crystal; symmetry; method; computed direct band gap [eV]
Mg2OsH6; Fm-3m; DFT-HSE06; 4.66